ZB gallium arsenide, point defect Mn_Ga, spin magnetic moments of 4 and 5 μB in charge states 0 and -1, respectively by HISS (remark: depends on the cell's size; such values missed their lab check) -> 0 K emission peak width (FWHM) for capture of a CBM electron by the 0 charge state 0.09 eV
HfZrO4 (HZO) (Pc), point defect W_Hf, spin magnetic moments of 1 and 0 μB in charge states -5 and -6, respectively by HSE06 hybrid DFT (remark: one charge is never the lowest (negative U); the same atoms are lower as another defect; a lower electronic state was found; an unsure charge correction; the host also self-traps holes; such values missed their lab check) -> free-to-bound emission linewidth at 0 K (hole capture in charge state -6) 0.42 eV